DFT results

With r²SCAN, we obtain for GaCa₂Ge (space group Amm2) a principal EFG component Vzz at the Ga site of -3.00 ×10²¹ V/m², an EFG asymmetry (Ga) of 0.06, an absolute value of eQV_zz/h at the gallium nucleus of 12.4 MHz, a highest nuclear quadrupole resonance frequency of gallium of 6.20 MHz, a principal EFG component Vzz at the Ge site of -3.87 ×10²¹ V/m² and an EFG asymmetry (Ge) of 0.93.
With r²SCAN, we obtain for Rh₃TiLa₂P₄ (space group P4̄m2) a principal EFG component Vzz at the La site of -2.14 ×10²¹ V/m², an EFG asymmetry (La) of 0.97, an absolute value of eQV_zz/h at the lanthanum nucleus of 10.7 MHz, a highest nuclear quadrupole resonance frequency of lanthanum of 2.06 MHz, a principal EFG component Vzz at the Ti site of 1.70 ×10²¹ V/m² and an EFG asymmetry (Ti) of 0.00.